We ran DFT (PBEsol) on AgGaGeSe4 (space group I-4) (+2.4% uniaxial strain along [100], other dimensions held) and found that its E_strain is 2.158 meV per atom and its tension-positive uniaxial stress is 1.159 GPa.
We ran bond-order (force field) on hexagonal zinc telluride (space group P6_422, no. 181) (under biaxial strain of -2.4% in the (11-20) plane) (remark: doubtful: it relaxed to a cell whose proportions differ from the given one's by over 8%) and found that its E_strain is 9.454 meV per atom and its mean in-plane normal stress in the tension-positive convention is -2.580 GPa.
When hexagonal ScZn2 intermetallic (space group P6/mmm, no. 191) ((0001) in-plane biaxial strain of -3%, no out-of-plane cell relaxation) is calculated with PET-OMat-S (machine-learned potential), the E_strain is 23.01 meV per atom and the mean in-plane normal stress in the tension-positive convention is -7.576 GPa.
We ran PET-OMAD-S (machine-learned potential) on rhombohedral indium gallium nitride InGaN2 (space group R-3m, no. 166) ((10-10) in-plane biaxial strain of +1.6%, no out-of-plane cell relaxation) and found that its E_strain is 7.533 meV per atom and its mean in-plane normal stress in the tension-positive convention is 6.539 GPa.
When monoclinic Mg6SSe2Te3 (space group Pm, no. 6) (under biaxial strain of -1.2% in the (100) plane) is calculated with DFT (PBEsol), the E_strain is 1.529 meV per atom and the mean in-plane normal stress in the tension-positive convention is -0.708 GPa.
When tetragonal Ru2YGeSi (space group I4mm, no. 107) (under biaxial strain of +2% in the (001) plane) is calculated with HSE12+SOC, the E_strain is 13.76 meV per atom and the mean in-plane normal stress in the tension-positive convention is 6.419 GPa.
When rhombohedral SiGe (space group R-3m, no. 166) (under biaxial strain of +0.75% in the (0001) plane) is calculated with MACE-MPA-0 (machine-learned potential), the E_strain is 1.353 meV per atom and the mean in-plane normal stress in the tension-positive convention is 1.314 GPa.
We ran SCAN+rVV10 on tetragonal SnSi6C (space group P-42m, no. 111) (under biaxial strain of +2.4% in the (001) plane) and found that its E_strain is 11.86 meV per atom and its mean in-plane normal stress in the tension-positive convention is 3.966 GPa.
When tetragonal magnesium silver tin selenide MgAg2SnSe4 (space group I-42m, no. 121) (under biaxial strain of -0.5% in the (100) plane) is calculated with DFT (PBEsol), the E_strain is 0.135 meV per atom and the mean in-plane normal stress in the tension-positive convention is -0.166 GPa.
When tetragonal rubidium indium iodide RbIn4I5 (space group I4/m, no. 87) (under biaxial strain of +0.75% in the (001) plane) is calculated with r2SCAN meta-GGA, the E_strain is 0.567 meV per atom and the mean in-plane normal stress in the tension-positive convention is 0.271 GPa.
We ran r2SCAN+D3(BJ) on monoclinic Hf2GeS4Se2 (space group Cm, no. 8) (-1.5% [010] uniaxial strain, lateral dimensions fixed) and found that its E_strain is 2.382 meV per atom and its tension-positive uniaxial stress is -2.205 GPa.
When B2NP (space group Pmc21) (-3.6% biaxial strain in the (100) plane) is calculated with GFN1-xTB (tight binding), the E_strain is 47.66 meV per atom and the mean in-plane normal stress in the tension-positive convention is -25.39 GPa.
We ran PET-OMAD-S (machine-learned potential) on orthorhombic SiSn (space group Pmma, no. 51) ((001) in-plane biaxial strain of +3.6%, no out-of-plane cell relaxation) and found that its E_strain is 25.08 meV per atom and its mean in-plane normal stress in the tension-positive convention is 3.881 GPa.
We ran vdW-DF on wurtzite CdSe (space group P63mc) (-1% biaxial strain in the (10-10) plane) and found that its E_strain is 1.101 meV per atom and its mean in-plane normal stress in the tension-positive convention is -0.520 GPa.
We ran SevenNet-l3i5 (machine-learned potential) on monoclinic gallium sesquioxide (under biaxial strain of +1% in the (001) plane) and found that its E_strain is 2.165 meV per atom and its mean in-plane normal stress in the tension-positive convention is 3.141 GPa.
When monoclinic Al3InP2Sb2 (space group Cm, no. 8) (under biaxial strain of +1% in the (001) plane) is calculated with DFT (PBEsol), the E_strain is 1.703 meV per atom and the mean in-plane normal stress in the tension-positive convention is 1.058 GPa.
We ran PET-OMat-S (machine-learned potential) on cubic magnesium telluride (space group F-43m, no. 216) (under biaxial strain of +1.6% in the (001) plane) and found that its E_strain is 1.381 meV per atom and its mean in-plane normal stress in the tension-positive convention is 0.441 GPa.
We ran PET-OMat-S (machine-learned potential) on magnesium monoxide (+2.25% [111] uniaxial strain, lateral dimensions fixed) and found that its E_strain is 5.116 meV per atom and its tension-positive uniaxial stress is 7.448 GPa.
When tetragonal lead cadmium selenide Pb6CdSe7 (space group I4/mmm, no. 139) (under biaxial strain of +1% in the (110) plane) is calculated with GFN1-xTB (tight binding), the E_strain is 3.585 meV per atom and the mean in-plane normal stress in the tension-positive convention is 2.059 GPa.
We ran r2SCAN meta-GGA on monoclinic In4AsPSb2 (space group Cm, no. 8) ([010]–[100] shear strain: +1.2%) and found that its E_strain is 0.284 meV per atom and its shear stress component is 0.244 GPa.
When rhombohedral cadmium zinc selenide Cd3Zn4Se7 (space group R3m, no. 160) (under biaxial strain of -1% in the (0001) plane) is calculated with r2SCAN meta-GGA, the E_strain is 1.639 meV per atom and the mean in-plane normal stress in the tension-positive convention is -1.054 GPa.
When tetragonal indium aluminum antimonide In4AlSb5 (space group I-4m2, no. 119) ([110]–[001] shear strain: +1.5%) is calculated with PET-OMat-S+D3(BJ) (machine-learned potential), the E_strain is 0.660 meV per atom and the shear stress component is 0.405 GPa.
We ran DFT (PBEsol) on rhombohedral Zn4MgSe3Te2 (space group R3m, no. 160) ((0001) in-plane biaxial strain of +2%, no out-of-plane cell relaxation) and found that its E_strain is 7.445 meV per atom and its mean in-plane normal stress in the tension-positive convention is 2.245 GPa.
When orthorhombic Al3PSb2 (space group Imm2, no. 44) ((001) in-plane biaxial strain of +4.5%, no out-of-plane cell relaxation) is calculated with PBEsol+D3, the E_strain is 43.15 meV per atom and the mean in-plane normal stress in the tension-positive convention is 5.379 GPa.
When tetragonal B3N2As (space group I-4m2, no. 119) (ε_[001] = -1.2%, uniaxial) is calculated with GFN1-xTB (tight binding), the E_strain is 1.598 meV per atom and the tension-positive uniaxial stress is -5.157 GPa.
When tetragonal zircon bismuth vanadium tetraoxide ((001) in-plane biaxial strain of +1.6%, no out-of-plane cell relaxation) is calculated with DFT (PBEsol), the E_strain is 5.124 meV per atom and the mean in-plane normal stress in the tension-positive convention is 3.411 GPa.
We ran DFT-LDA on monoclinic sodium thallium indium bromide Na2TlInBr4 (space group P2/m, no. 10) (+3% [100] uniaxial strain, lateral dimensions fixed) and found that its E_strain is 2.678 meV per atom and its tension-positive uniaxial stress is 0.967 GPa.
When rhombohedral barium lutetium oxide Ba3Lu4O9 (space group R32, no. 155) (under biaxial strain of +2% in the (0001) plane) is calculated with SevenNet-0 (machine-learned potential), the E_strain is 9.947 meV per atom and the mean in-plane normal stress in the tension-positive convention is 4.751 GPa.
We ran r2SCAN meta-GGA on orthorhombic AlGaAsSb (space group Pmc2_1, no. 26) (under biaxial strain of -0.5% in the (100) plane) and found that its E_strain is 0.564 meV per atom and its mean in-plane normal stress in the tension-positive convention is -0.699 GPa.
When Pb5S4Te (space group R-3m) (+2% biaxial strain in the (11-20) plane, other dimensions held) is calculated with DFT (PBEsol), the E_strain is 8.442 meV per atom and the mean in-plane normal stress in the tension-positive convention is 2.381 GPa.
We ran DFT (PBEsol) on cinnabar cadmium(II) telluride ((10-10) in-plane biaxial strain of +2.4%, no out-of-plane cell relaxation) and found that its E_strain is 11.09 meV per atom and its mean in-plane normal stress in the tension-positive convention is 2.300 GPa.
We ran PET-OMat-S+D3(BJ) (machine-learned potential) on YScIn2N4 (space group Pmm2) (-3% uniaxial strain along [001], other dimensions held) and found that its E_strain is 12.31 meV per atom and its tension-positive uniaxial stress is -10.60 GPa.